DFT results

Compound  Symmetry  Case  Functional  Remark  Result  experiment
PbGe$_{7}$  Pmm2  -  r²SCAN  -  unit-cell parameter a 4.112 angstrom; b 8.263 angstrom; c 5.858 angstrom  -
Ge$_{3}$Si$_{3}$N$_{8}$  Imm2  neutral vacancy on the germanium sublattice (VGe) (4-fold site), 28-atom supercell, referenced to the pure elements  LAK  doubtful: it includes the strain energy of another functional's geometry  formation energy 7.60 eV  -
NiCuAl3  P-3m1  Au substituting for Cu, 1 in 6  DFT-LDA  -  electronic density of states near the Fermi level (within about 0.4 eV) 0.207 states/eV per atom  -
NbSbO$_{5}$  Cc  -  GGA-PBEsol  doubtful: it includes the strain energy of another functional's geometry  E$_{f}$ -2.05 eV per atom  -
Fe  Fm-3m  -  GGA-PBEsol  doubtful  electronic density of states near the Fermi level (within about 0.2 eV) 1.604 states/eV per atom; mean Fermi velocity ⟨v$_{F}$⟩ 3.785 10⁵ m/s  -
GaSe  -  neutral gallium-on-selenium antisite (GaSe) in a sheet, Se-rich limit, 36-atom supercell  revPBE+D3(BJ)  doubtful: it includes the strain energy of another functional's geometry  formation energy 4.21 eV  -
In$_{2}$SeS  R3m  2D sheet, 2 monolayers  PBE+D3(BJ)  doubtful  E$_{vac}$ − E$_{VBM}$ 5.68 eV  -
ZrSiC$_{2}$  R3m  (11-20) face, 9.9 Å thick film  DFT-LDA  doubtful: it includes the strain energy of another functional's geometry  surface energy 1.51 J m⁻²  -
MgScSe2I  I-4m2  (100) surface, 4.3 Å film  GGA-PBEsol  -  calculated direct band gap 1.956 eV  -
ferroelectric LiNbO$_{3}$  R3c  -  r²SCAN  -  calculated electronic band gap 3.95 eV  optical gap = 3.72 eV (single crystal, undoped)
InAl$_{2}$Sb$_{3}$  Imm2  (100) face, 8.9 Å thick film  r²SCAN  -  E$_{vac}$ − E$_{CBM}$ 3.94 eV  -
CoFe  -  (001) slab, roughly 8 Å in thickness, corresponding to a {110} face of the cubic parent  DFT-LDA  -  electronic density of states near the Fermi level (within about 0.2 eV) 1.516 states/eV per atom; spin polarization near the Fermi level -71.99 %; highest spin magnetic moment among all atomic sites 2.489 μB  -